r2SCAN meta-GGA predicts that Zn at an interstitial site (Zn_i) in wurtzite-derived BeSiN2 has a change in total magnetization of the cell upon insertion of one Zn atom of 0.00 μB.